Formula	System	Theory	Remark	¹⁷O C_Q [MHz]
amorphous InGaZnO4	O atom (bonded to 1 Ga and 2 Zn; 3.87 Å from the defect) at interstitial H (charge +1; as a hydroxyl; nearest metals Zn at 2.4 Å, Zn at 2.5 Å, Zn at 2.5 Å, In at 2.7 Å and Ga at 2.9 Å)	LAK on r²SCAN geometries	such values missed their lab check; a learned potential made the glass	5.00